Calculated properties

Q: What does ωB97X-D3(BJ) give for gaseous InMe(SiH3)⁺ (singlet, cation of: methyl(silyl)indium)?
A: The vibrational zero-point energy is 1.654 eV.

Task: estimate the HISS result for a V_O filled by one H in amorphous In-Zn-O, In:Zn = 5:1 (averaged over sites) (remark: a learned potential made the glass; not checked against measurements; in r2SCAN it would probably ionise first at some sites).
Answer: lowest single-hop barrier from metal-bound H to hydroxyl, charge state +1 1.39 eV